* Sc$_{3}$HfN$_{3}$ [I$\bar{4}$3m, #217]: r2SCAN density 6.39 g/cm³, energy above competing phases 48 meV/atom, cohesive energy 6.52 eV/atom, states at Fermi level 0.37 per eV per atom
* Sr$_{2}$AgCu$_{2}$V$_{3}$O$_{12}$ [C2/c, #15]: r²SCAN+U largest atomic moment 0.73 μB, magnetisation 0.00 T, lead of parallel spins over the best other order -7 meV per magnetic atom